Computed values

With r2SCAN+SOC, we obtain for the (11-20) surface plane of Ge1 Rh2 Si1 Zn4 (No. 187) (thickness t = 10.2 Å) a workfunction of 4.8 eV. Calculations on the (11-20) surface plane of Ba₂NiZn intermetallic (No. 160) (thickness t = 8.7 Å) with HSE06 yield a workfunction of 2.4 eV.